Calculated properties

compound & system & theory & remark & transition-state energy relative to that on the clean surface, both referenced to the gas phase [eV] \\
\hline
SiH(CH$_{3}$)$_{3}$* to SiH(CH$_{3}$)$_{2}$* + CH$_{3}$* conversion on an acac-precovered Ru(0001) surface (2.5 acac per nm²) & 1.59 nm² cell, acac: acetylacetonate & r²SCAN+rVV10//rev-vdW-DF2 & the same calculation in rev-vdW-DF2 missed its lab check on clean surfaces' barriers; the saddle has no imaginary mode on a rigid slab; DFT didn't follow the whole path; an earlier saddle may be higher; the clean surface's cell may differ in width & 0.06 \\
reaction (CH3)2NNH2* → N(CH3)2* + NH2* on Rh(111) precovered with 1.9 (MeCp) per nm² & 1.57 nm² surface supercell & r²SCAN+rVV10//rev-vdW-DF2 & the same calculation in rev-vdW-DF2 missed its lab check on clean surfaces' barriers; the slab's lower magnetic state isn't used; the clean surface's cell may differ in width & 0.44 \\
elementary step Ir(CH$_{2}$CHCH$_{2}$)(CO)$_{3}$* → Ir(CH$_{2}$CHCH)(CO)$_{3}$* + H* on H-covered Ir(211) with 5.5 preadsorbed H atoms per nm² & 1.82 nm² surface supercell & optB88-vdW//rev-vdW-DF2 & the same calculation in rev-vdW-DF2 missed its lab check on clean surfaces' barriers; it binds differently on the clean surface & 0.69 \\